First-principles data

DFT (r2SCAN) predicts that Sc3RuGa2AlZn2 in Amm2 has a bulk modulus B0 of 98 GPa.
MACE-MPA-0 (machine-learned potential) gives Rh8FeCo in Cmmm a bulk modulus B0 of 247 GPa.
Stillinger-Weber (force field) gives ordered ZnSe₀.₂Te₀.₈ in I4̄m2 a bulk modulus B0 of 59 GPa.
DFT (PBEsol) gives TiMnRhGe in F4̄3m a bulk modulus B0 of 228 GPa.